First-principles data

r2SCAN+rVV10 gives Na$_4$Pu$_3$Se$_8$U in R-3m, rhombohedral an effective density of states in the valence band at 300 K of 3.1e+20 cm^-3, a separation of the two highest valence bands in the VBM spin channel of 0.00 eV and a depth of the opposite-spin valence-band top below the VBM of 1.90 eV.
r2SCAN+U predicts that B$_2$Co$_4$O$_{25}$S$_6$ in P-1, triclinic has an effective density of states in the valence band at 300 K of 6.9e+20 cm^-3, a separation of the two highest valence bands in the VBM spin channel of 0.09 eV and a depth of the opposite-spin valence-band top below the VBM of 0.07 eV.
r2SCAN+U gives AgCl$_6$Mn$_2$Na in R3, rhombohedral an effective density of states in the valence band at 300 K of 2.3e+20 cm^-3, a separation of the two highest valence bands in the VBM spin channel of 0.00 eV and a depth of the opposite-spin valence-band top below the VBM of 0.04 eV.
r2SCAN+U predicts that FeNpO$_6$Sr$_2$ in P2$_1$/c, monoclinic has an effective density of states in the valence band at 300 K of 2.7e+20 cm^-3, a separation of the two highest valence bands in the VBM spin channel of 0.00 eV and a depth of the opposite-spin valence-band top below the VBM of 0.97 eV.
r2SCAN+rVV10 gives CrRbSe$_2$ in R-3m, rhombohedral an effective density of states in the valence band at 300 K of 8.6e+19 cm^-3, a separation of the two highest valence bands in the VBM spin channel of 0.00 eV and a depth of the opposite-spin valence-band top below the VBM of 0.11 eV.
r2SCAN meta-GGA gives Sr2GdTaO6 in C2/m an effective density of states in the valence band at 300 K of 7.1e+19 cm^-3, a separation of the two highest valence bands in the VBM spin channel of 0.00 eV and a depth of the opposite-spin valence-band top below the VBM of 0.26 eV.
r2SCAN+U gives Ce3PuO4Cl4 in P4mm an effective density of states in the valence band at 300 K of 1e+21 cm^-3 and a separation of the two highest valence bands in the VBM spin channel of 0.14 eV.
r2SCAN+rVV10 gives H$_2$I$_3$Pu in P-1, triclinic an effective density of states in the valence band at 300 K of 4.1e+20 cm^-3, a separation of the two highest valence bands in the VBM spin channel of 0.01 eV and a depth of the opposite-spin valence-band top below the VBM of 0.77 eV.
r2SCAN+U predicts that K2UCl4F2 in P-1 has an effective density of states in the valence band at 300 K of 7.8e+20 cm^-3, a separation of the two highest valence bands in the VBM spin channel of 0.12 eV and a depth of the opposite-spin valence-band top below the VBM of 1.58 eV.
r2SCAN+U gives SrVMoO6 in P1 an effective density of states in the valence band at 300 K of 8.3e+20 cm^-3, a separation of the two highest valence bands in the VBM spin channel of 1.92 eV and a depth of the opposite-spin valence-band top below the VBM of 1.95 eV.
r2SCAN+U predicts that As$_2$BaCo$_2$O$_8$ in R-3, rhombohedral has an effective density of states in the valence band at 300 K of 1.5e+21 cm^-3, a separation of the two highest valence bands in the VBM spin channel of 0.29 eV and a depth of the opposite-spin valence-band top below the VBM of 0.26 eV.
r2SCAN+U predicts that BaCrO$_8$P$_2$ in C2/m, monoclinic has an effective density of states in the valence band at 300 K of 2.3e+20 cm^-3, a separation of the two highest valence bands in the VBM spin channel of 0.27 eV and a depth of the opposite-spin valence-band top below the VBM of 0.43 eV.
r2SCAN+U predicts that Na2MnCrF7 in P3121 has an effective density of states in the valence band at 300 K of 1.5e+21 cm^-3, a separation of the two highest valence bands in the VBM spin channel of 0.00 eV and a depth of the opposite-spin valence-band top below the VBM of 0.00 eV.
r2SCAN meta-GGA gives Ag$_2$F$_{23}$K$_3$Zr$_4$ in P2$_1$/c, monoclinic an effective density of states in the valence band at 300 K of 1.1e+21 cm^-3, a separation of the two highest valence bands in the VBM spin channel of 0.00 eV and a depth of the opposite-spin valence-band top below the VBM of 0.04 eV.
r2SCAN+rVV10 predicts that Cl$_6$In$_2$NaNp in C2/m, monoclinic has an effective density of states in the valence band at 300 K of 1.2e+21 cm^-3, a separation of the two highest valence bands in the VBM spin channel of 0.00 eV and a depth of the opposite-spin valence-band top below the VBM of 1.64 eV.
r2SCAN+rVV10 gives C$_{12}$H$_8$Br$_2$N$_4$Ni in Pnnm, orthorhombic an effective density of states in the valence band at 300 K of 1.2e+20 cm^-3, a separation of the two highest valence bands in the VBM spin channel of 0.00 eV and a depth of the opposite-spin valence-band top below the VBM of 0.46 eV.
r2SCAN+U+rVV10 gives Br$_8$Hg$_3$Mn in R-3m, rhombohedral an effective density of states in the valence band at 300 K of 1.8e+20 cm^-3 and a separation of the two highest valence bands in the VBM spin channel of 0.00 eV.
r2SCAN meta-GGA predicts that B$_4$GdO$_{12}$Sc$_3$ in R32, rhombohedral has an effective density of states in the valence band at 300 K of 8.8e+19 cm^-3, a separation of the two highest valence bands in the VBM spin channel of 0.18 eV and a depth of the opposite-spin valence-band top below the VBM of 0.01 eV.
r2SCAN+U+rVV10 predicts that TlMnVBr6 in C2 has an effective density of states in the valence band at 300 K of 3.1e+19 cm^-3, a separation of the two highest valence bands in the VBM spin channel of 0.35 eV and a depth of the opposite-spin valence-band top below the VBM of 0.36 eV.
r2SCAN+U predicts that MoO$_6$Si$_2$ in C2/c, monoclinic has an effective density of states in the valence band at 300 K of 2.1e+20 cm^-3, a separation of the two highest valence bands in the VBM spin channel of 0.10 eV and a depth of the opposite-spin valence-band top below the VBM of 1.75 eV.
r2SCAN+rVV10 gives Li$_3$CmI$_6$ in C2, monoclinic an effective density of states in the valence band at 300 K of 4.3e+19 cm^-3, a separation of the two highest valence bands in the VBM spin channel of 0.00 eV and a depth of the opposite-spin valence-band top below the VBM of 0.22 eV.
r2SCAN+rVV10 gives KLiNp2Br8 in P-1 an effective density of states in the valence band at 300 K of 1.7e+20 cm^-3, a separation of the two highest valence bands in the VBM spin channel of 0.03 eV and a depth of the opposite-spin valence-band top below the VBM of 1.87 eV.
r2SCAN meta-GGA predicts that SrEuSi2N4 in I-4 has an effective density of states in the valence band at 300 K of 3.3e+21 cm^-3, a separation of the two highest valence bands in the VBM spin channel of 0.00 eV and a depth of the opposite-spin valence-band top below the VBM of 2.13 eV.
r2SCAN meta-GGA gives KEu(SO$_4$)$_2$·H$_2$O in P2$_1$/c, monoclinic an effective density of states in the valence band at 300 K of 4.6e+20 cm^-3, a separation of the two highest valence bands in the VBM spin channel of 0.00 eV and a depth of the opposite-spin valence-band top below the VBM of 0.14 eV.